At the DD-r2SCANH with spin-orbit coupling level, tetragonal BaO8Te3 (P4_2/m, #84) shows an E_g^dir − E_g (DD-r2SCANH) of 0.04 eV.

According to DD-r2SCANH, cubic scandium carbide Sc4C3 (I-43d, #220) has an E_g^dir − E_g (DD-r2SCANH) of 0.00 eV.

At the DD-r2SCANH level, O3-NaO2Sc shows an E_g^dir − E_g (DD-r2SCANH) of 0.74 eV.

At the DD-r2SCANH with spin-orbit coupling level, Sr2YNbO6 (Fm-3m) shows an E_g^dir − E_g (DD-r2SCANH) of 0.00 eV.

According to DD-r2SCANH with spin-orbit coupling, monoclinic barium tin sulfide Ba2SnS4 (P2_1/c, #14) has an E_g^dir − E_g (DD-r2SCANH) of 0.00 eV.

According to DD-r2SCANH with spin-orbit coupling, Cu2CdSiSe4 (Pmn21) has an E_g^dir − E_g (DD-r2SCANH) of 0.00 eV.

According to DD-r2SCANH with spin-orbit coupling, cubic Ge3Mg2O8 (P4_332, #212) has an E_g^dir − E_g (DD-r2SCANH) of 0.05 eV.

At the DD-r2SCANH level, B2CaO4-I shows an E_g^dir − E_g (DD-r2SCANH) of 0.11 eV.

According to DD-r2SCANH with spin-orbit coupling, orthorhombic indium aluminum phosphide InAl2P3 (Imm2, #44) has an E_g^dir − E_g (DD-r2SCANH) of 0.13 eV.

According to DD-r2SCANH with spin-orbit coupling, tetragonal lanthanum rhenium oxide La2ReO5 (I4/m, #87) has an E_g^dir − E_g (DD-r2SCANH) of 0.01 eV.

According to DD-r2SCANH with spin-orbit coupling, tetragonal BaCdFSb (P4/nmm, #129) has an E_g^dir − E_g (DD-r2SCANH) of 0.00 eV.

At the DD-r2SCANH with spin-orbit coupling level, wurtsalt ZnZrN2 (P3m1) shows an E_g^dir − E_g (DD-r2SCANH) of 0.71 eV.

According to DD-r2SCANH with spin-orbit coupling, stannite Cu2SiTe4Zn (I-42m, #121) has an E_g^dir − E_g (DD-r2SCANH) of 0.11 eV.

At the DD-r2SCANH with spin-orbit coupling level, Ca3MoO6 (P21/c) shows an E_g^dir − E_g (DD-r2SCANH) of 0.19 eV.

At the DD-r2SCANH with spin-orbit coupling level, Mg3ZnS4 (P-43m) shows an E_g^dir − E_g (DD-r2SCANH) of 0.00 eV.

According to DD-r2SCANH with spin-orbit coupling, orthorhombic AsBiCa2O6 (Cmc2_1, #36) has an E_g^dir − E_g (DD-r2SCANH) of 0.01 eV.

According to DD-r2SCANH with spin-orbit coupling, orthorhombic F5RbS (Pnma, #62) has an E_g^dir − E_g (DD-r2SCANH) of 0.00 eV.

According to DD-r2SCANH with spin-orbit coupling, trigonal BaGe4O9 (P321, #150) has an E_g^dir − E_g (DD-r2SCANH) of 0.00 eV.

At the DD-r2SCANH with spin-orbit coupling level, monoclinic calcium tin oxide Ca2Sn3O8 (C2/m, #12) shows an E_g^dir − E_g (DD-r2SCANH) of 0.28 eV.

According to DD-r2SCANH with spin-orbit coupling, rhombohedral potassium lanthanum selenide KLaSe2 (R-3m, #166) has an E_g^dir − E_g (DD-r2SCANH) of 0.44 eV.

According to DD-r2SCANH with spin-orbit coupling, mazorite (Ba3O8P2) has an E_g^dir − E_g (DD-r2SCANH) of 0.05 eV.

At the DD-r2SCANH with spin-orbit coupling level, TaNbO2N2 (C2/m) shows an E_g^dir − E_g (DD-r2SCANH) of 0.07 eV.

At the DD-r2SCANH with spin-orbit coupling level, orthorhombic sodium thallium sulfide NaTlS2 (Pna2_1, #33) shows an E_g^dir − E_g (DD-r2SCANH) of 0.00 eV.

According to DD-r2SCANH with spin-orbit coupling, tetragonal magnesium zinc tin oxide MgZnSnO4 (P4_122, #91) has an E_g^dir − E_g (DD-r2SCANH) of 0.17 eV.

According to DD-r2SCANH with spin-orbit coupling, rhombohedral scandium indium sulfide ScIn3S6 (R3, #146) has an E_g^dir − E_g (DD-r2SCANH) of 0.12 eV.

At the DD-r2SCANH with spin-orbit coupling level, Ba2CuScO4 (P4/mmm) shows an E_g^dir − E_g (DD-r2SCANH) of 0.13 eV.

According to DD-r2SCANH with spin-orbit coupling, YHS (P-6m2) has an E_g^dir − E_g (DD-r2SCANH) of 0.46 eV.

According to DD-r2SCANH with spin-orbit coupling, Mg4ZnSe5 (P21) has an E_g^dir − E_g (DD-r2SCANH) of 0.00 eV.

According to DD-r2SCANH with spin-orbit coupling, Ga4TeSe3 (P63mc) has an E_g^dir − E_g (DD-r2SCANH) of 0.00 eV.

At the DD-r2SCANH with spin-orbit coupling level, monoclinic potassium scandium selenide KSc5Se8 (C2/m, #12) shows an E_g^dir − E_g (DD-r2SCANH) of 0.18 eV.

At the DD-r2SCANH with spin-orbit coupling level, CdCN2 (R-3m) shows an E_g^dir − E_g (DD-r2SCANH) of 0.00 eV.

According to DD-r2SCANH with spin-orbit coupling, orthorhombic zinc molybdenum nitride Zn3MoN4 (Pmn2_1, #31) has an E_g^dir − E_g (DD-r2SCANH) of 0.27 eV.